First-principles data

Crystal, Space group, Theory, Ba–Zn nearest-neighbor distance [Å], NN Ba–Ba separation [Å], NN Sr–Sr separation [Å]
Ba4Sr3Zn, #123, r2SCAN meta-GGA, 3.53, 3.82, 4.20